RbCuVCl6 [C2] / r²SCAN+U+rVV10 / nearest neighbours (Cu–Cl) 2.29 Å / nearest neighbours (V–Cl) 2.30 Å / nearest neighbours (Rb–Cl) 3.20 Å
La8Bi4AsTe3 [R-3m] / r²SCAN+rVV10 / elastic constant (C11) 99.3 GPa / elastic constant (C12) 30.2 GPa / elastic constant (C13) 45.3 GPa / elastic constant (C33) 82.4 GPa / elastic constant (C44) 49.8 GPa / elastic constant (C14) -21.4 GPa
AgPdTe₄ [P2/m] / r²SCAN+rVV10 / shear modulus 23.2 GPa / Young's modulus 61.5 GPa / Poisson ratio 0.32 / density 7.84 g/cm³ / hydrostatic bulk modulus 55.8 GPa / universal anisotropy index 1.8
YPdAu [I4mm] / DFT (r2SCAN) / wavelength (dip in reflectance) 560 nm / reflectance (dip in reflectance) 33 %
Ca₃Mg₄Au₄ [Immm] / DFT (r2SCAN) / reflectance (450 nm) 63 % / reflectance (550 nm) 73 % / reflectance (633 nm) 77 % / reflectance (650 nm) 78 %
FeCoB₂ [Pmn2₁] / DFT (r2SCAN) / site moments (Fe) 1.86 μB / site moments (Co) -0.45 μB
Fr2Pd3Te4 [Fmmm] / r²SCAN+rVV10 / electron effective mass 0.71 m_e
Sb [I4₁/amd] / r²SCAN+rVV10 / nearest neighbours (Sb–Sb) 3.11 Å
Nb6Mo5Fe [Immm] / DFT (r2SCAN) (remark: metallic, and in good metals electrons carry most of the heat) / bulk over shear modulus 2.74 / longitudinal sound speed 5.81 km/s / transverse sound speed 2.88 km/s / mean sound speed 3.23 km/s / Debye temperature 379 K / minimum lattice thermal conductivity 1.0 W/(m K)
Sr5Sb4 [Cmce] / r²SCAN+rVV10 / formation energy -1.25 eV/atom
Sc₂Ni₅GaB₂ [P4/mbm] / DFT (r2SCAN) / absorption of a small sphere in water (400 to 700 nm) 16 μm²/μm³ / absorption of a small sphere in water (700 to 1350 nm) 7.7 μm²/μm³
MnIn(BF₄)F₂ [C2] / r²SCAN+U / electron mass (at 4° from c) 0.57 m_e / electron mass (along b) 0.93 m_e / electron mass (at 4° from the normal to the bc plane) 1.1 m_e